DFT results

Task: estimate the HSE06 result for an O vacancy with 2 La in place of 2 Hf beside it near the interface of amorphous HfO2 on amorphous In2O3 (1.0 Å into the amorphous HfO2 from interface 1) (remark: one site in one model; shallow levels aren't counted).
Answer: most stable defect charge state with the Fermi energy at the amorphous In2O3 valence-band edge 2 e and stable charge state with the Fermi level at the conduction band minimum of a-In2O3 0.00 e